Computed values

Ir4Co, (0001) film, about 11 Å thick ({111} on the underlying cubic axes), with Pt for the outermost Ir by DFT-LDA => D(E) averaged from about 0.2 eV below to about 0.2 eV above E<sub>F</sub> 1.142 states/eV per atom, spin polarisation in the vicinity of the Fermi level -9.27 %, largest on-site spin moment 1.155 μB
CsLiCdSe<sub>2</sub> (space group #119) by N12 => conduction-band effective mass 0.20 m_0